Ba2MgGa3Al4 (space group P-4m2, tetragonal), (001) surface plane, a half-occupied layer of Ba termination above Ga by r²SCAN -> work function 2.03 eV
HoMnSi (space group Pnma, orthorhombic), (001) surface plane, Ho termination above Si by r²SCAN -> work function 2.94 eV